First-principles data

WMo2Ge6 [Immm], (010) surface, 16.4 Å film by DFT-PBEsol → work function 4.5 eV
W5Ag3 [Immm], (100) surface, 6.7 Å film by DFT-HSE06 (remark: doubtful: the cells may differ in a second way, such as a distortion that only some of them made, so their differences needn't come from the stated change) → work function 4.4 eV
orthorhombic BaGa₂Si₂Sr₂ [#71], (010)-oriented surface, 12.1 Å slab by DFT-HSE06 → work function 3.4 eV
GaHf₂Nb, thin film exposing the (110) face, around 7 Å in thickness by DFT-r2SCAN → work function 4.5 eV
hexagonal CaGeZn [#194], (112̄0)-oriented surface, 6.4 Å slab by HSE12 → work function 4.1 eV
LiCrSe2 [R-3m], (11-20) surface, 14.6 Å film by DFT-PBEsol → work function 4.6 eV
orthorhombic Al₉NbTi₂ [#71], (001)-oriented surface, 17.2 Å slab by DFT-PBEsol → work function 4.4 eV
orthorhombic Sc₂Se [#62], (100)-oriented surface, 10.8 Å slab by DFT-r2SCAN → work function 3.5 eV
tetragonal Al₅Cu₄Ni [#123], (101)-oriented surface, 8.7 Å slab by mBEEF → work function 4.5 eV
orthorhombic GeNb₅ [#65], (010)-oriented surface, 20.3 Å slab by DFT-HSE06 → work function 5.0 eV
orthorhombic Hf₂MoPtSi₂ [#26], (110)-oriented surface, 10.1 Å slab by rev-vdW-DF2 → work function 4.9 eV
tetragonal Au₄CaPd₂ [#139], (101)-oriented surface, 12.7 Å slab by rev-vdW-DF2 → work function 5.2 eV
Fe3Ir, (100) film, about 8 Å thick ({0001} on the underlying hexagonal axes) by DFT-PBEsol (remark: doubtful) → work function 5.2 eV
Ag3Br2Cl2 [P-1], (110) surface, 9.2 Å film by DFT-HSE06 → work function 6.7 eV
Ge2Si2C [Cm], (010) surface, 5.4 Å film by r2SCAN+rVV10 → work function 5.2 eV
ordered Hf₀.₂₅Zr₀.₂₅Ti₀.₅Se₂, Br_{Se} defect (next to 2 Ti and 1 Zr) in a sheet, 1 of 32 replaced by rev-vdW-DF2 → work function 5.3 eV
tetragonal La₂O₅Se₂Ta₂ [#139], (101)-oriented surface, 12.0 Å slab by SOGGA → work function 2.4 eV
tetragonal AsLaRh₂Sb [#129], (100)-oriented surface, 6.6 Å slab by vdW-DF-C09 → work function 3.8 eV
Ge₆Ir₄La, thin film exposing the (001) face, approximately 9 Å thick, indexed in the unit cell of the ordered structure by SG4 → work function 4.6 eV
tetragonal CoSiTa₄ [#97], (100)-oriented surface, 9.2 Å slab by HISS+SOC → work function 3.4 eV
orthorhombic Cr₂V₃W₃ [#71], (010)-oriented surface, 6.4 Å slab by DFT-r2SCAN → work function 4.9 eV
La2Au [Pnma], (001) surface, 14.1 Å film by DFT-r2SCAN → work function 2.5 eV
tetragonal Au₂InPd [#119], (100)-oriented surface, 4.1 Å slab by DFT-HSE06 → work function 4.7 eV
CaAuAs [P-6m2], (11-20) surface, 10.8 Å film by DFT-r2SCAN → work function 3.8 eV